CoSnF4 [P21/c] by r2SCAN+U+rVV10 -> density 4.92 g/cm³, energy above competing phases 42 meV/atom
orthorhombic yttrium orthoferrite by DFT (r2SCAN) -> formation energy -2.81 eV/atom
aluminum fluoride [P41212] by DFT (r2SCAN) -> theoretical band gap 7.20 eV; vs experimental value: AlF3 (R-3c): band gap 11.0 eV (approximate value)
CoFeSe3 [Pca21] by r2SCAN+rVV10 -> density 6.17 g/cm³, energy above competing phases 41 meV/atom, cohesive energy 3.94 eV/atom, states at Fermi level 0.11 per eV per atom